Calculated properties

* wz-GaN with a cation-site Nd concentration of 16.7%, unstressed single-domain crystal, disorder represented by a single Ga40Nd8N48 quasirandom cell: r2SCAN+rVV10 clamped-ion piezoelectric constant e33 -0.94 C/m², internal-strain part of the piezoelectric constant e33 1.96 C/m², clamped-ion elastic constant C33 381 GPa
* Sc-substituted polar orthorhombic ZrO2 with Sc on 6.25% of cation sites and 1.56% of the O sites vacant to compensate it, single-domain (001) epitaxial film at +3% in-plane biaxial strain, single Zr30Sc2O63 SQS, 1 ∥ long axis, 3 ∥ polarization defined relative to the fluorite phase: r2SCAN+rVV10 clamped-ion piezoelectric constant e33 0.54 C/m², internal-strain part of the piezoelectric constant e33 -2.91 C/m², clamped-ion elastic constant C33 391 GPa